Q: What does LAK ΔSCF on r2SCAN geometries give for a Ga atom (with a share of the trapped electrons; neighbours O at 1.87, 1.87 and 1.88 Å; nearest metal Ga at 2.38 Å; 4.71 Å from the defect) at interstitial H (charge -1; as a hydroxyl; nearest metals Ga at 2.4 Å, Ga at 2.4 Å, Ga at 2.8 Å, Ga at 3.0 Å and Ga at 3.3 Å) in Ga2O3 in the amorphous state (remark: not checked against measurements; a learned potential made the glass; metals trap two of the electrons, and in HSE06 such forms are almost never as stable as charge +1; includes a lasting rearrangement of the glass; without the cell's charged background, about 0.2 eV higher per unit of positive charge)?
A: The Ga 2p core-level binding energy shift relative to the Ga average in the defect-free film is -0.68 eV.

Q: What does r2SCAN on HSE06 geometries give for the Au_{Si}–N_{Si} complex in silicon (charge +1, spin 1/2, about C1 symmetry, nucleus: Si with 4 Si at 2.35 to 2.36 Å, 3.76 Å from the atom with the most spin) (remark: the isotropic part lacks core polarization)?
A: The isotropic ²⁹Si hyperfine parameter A_iso is -20.7 MHz and the ²⁹Si anisotropic HFCC A_aniso (A∥ = A_iso + 2A_aniso) is -4.73 MHz.

Task: estimate the G0W0 from r2SCAN + r2SCAN relaxation energies result for the point defect Au_{Si} in β-silicon nitride (remark: spin-orbit coupling matters here, and is left out; less sure for a partly filled d or f shell; the host's gap may be too narrow; not converged with the cell's size; not checked against measurements).
Answer: acceptor ionization energy (0/-) 1.72 eV and (-/2-) double acceptor level above the valence band 2.73 eV

Q: What does r2SCAN on r2SCAN+rVV10 geometries give for a Si atom (bonded to N and 3 C; one of 2 alike) of intact adsorbed SiMe3(NHSiMe3) on bare C54-phase TiSi2(001) (surface coverage 0.64 nm⁻²) (remark: the thin slab distorts; the surface is metastable, as it has a lower form; a bond of the surface opens)?
A: The ground-state partial charge on Si from Bader analysis is 2.88 e.

Q: What does r2SCAN+rVV10//rev-vdW-DF2 give for CCHO/Ir(111) (remark: the same calculation in rev-vdW-DF2 missed its lab check)?
A: The formation energy relative to CH4(g), H2O(g) and H2(g) is 2.90 eV.

Task: estimate the r2SCAN+rVV10 result for the band of the antisymmetric deformation of CH3 bonded to N (mixed with the antisymmetric deformation of CH3 bonded to C; scissor of CH2 bonded to C and N; 7 modes per cell) at the reacting site after the step O-H* + Hf(NEtMe)4 → O-Hf(NEtMe)3* + HNEtMe on α-cristobalite SiO2(101) surface with 4.9 single silanol groups per nm² (lateral cell size 1.6 nm²) (remark: such values missed their lab check in r2SCAN+rVV10; the product may have lower forms).
Answer: harmonic freq. (intensity-weighted avg.) 1482 1/cm and ν̃_harm with H replaced by ²H 1068 1/cm

Q: What does a collision-limit estimate on r2SCAN-D4//PBE0-D3(BJ) give for the gas-phase reaction ScF → Sc + F (remark: not checked against measurements; a ground state's spin is unsure)?
A: The upper-limit estimate of log10(k∞ / s⁻¹) at T = 200 °C is -54.0, the upper-limit estimate of log10(k∞ / s⁻¹) at T = 300 °C is -41.8 and the upper-limit estimate of log10(k∞ / s⁻¹) at T = 400 °C is -33.2.

Task: estimate the ωB97M-V//ωB97X-D3(BJ) result for gas-phase ligand exchange between MoF5 and Si2H6 to form MoHF4 and SiH3SiH2F (remark: not checked against measurements).
Answer: heat of reaction ΔH at 298 K -31.7 kJ/mol, ΔGr at 1 bar and 100 °C -36.9 kJ/mol, ΔGr at 1 bar and 200 °C -38.4 kJ/mol, ΔGr at 1 bar and 300 °C -40.0 kJ/mol and ΔGr at 1 bar and 400 °C -41.6 kJ/mol

Task: estimate the DD-r2SCAN result for N on P's site next to interstitial H in zinc-blende GaP [F-43m] (in its lowest form at each charge) (remark: not checked against measurements).
Answer: acceptor ionization energy (0/-) 1.83 eV, pressure coefficient of the (0/-1) charge transition level with respect to the valence band edge -75 meV/GPa and pressure coefficient of EC − ε(0/-1) 57 meV/GPa

Q: What does ωB97X-D3(BJ) give for gaseous Fe(CO)4(NH3)⁺ (doublet, cation of: amminetetracarbonyliron)?
A: The highest integrated spin density on one carbonyl ligand (Hirshfeld partitioning) is 0.02 and the Hirshfeld spin population of the ammine ligand is 0.01.

Task: estimate the rev-vdW-DF2 result for an ordered monolayer of the sulfonic acid C12H26O3S (R-SO3H → RSO3* + H*, R = dodecyl, H* on a surface anion) on clean α-Al2O3(0001) surface (5.11 molecules/nm², 1 per cell).
Answer: number of gauche defects in the tails 0 per cell, mean count of surface attachment bonds 2 per molecule and mean d(O_mol–Al_surf) 1.99 angstrom

Q: What does LDA on r2SCAN+rVV10 geometries give for Al on the Hf sublattice paired with a missing O atom at the 180° ferroelectric domain wall on (100) in polar orthorhombic (Pca2₁) HfO2 (with the tetragonal pattern reversed and the polar layers in register, charge +1, defect at (0, 0, 0) and (-0.25, -0.25, -0.25) of the non-polar parent's cell, 3-fold O site, one defect per 51 Å² of wall, wall moving with oxygen crossing the cation plane) (remark: not checked against measurements)?
A: The energy barrier for moving the defect-free domain wall over the same wall area is 0.124 eV.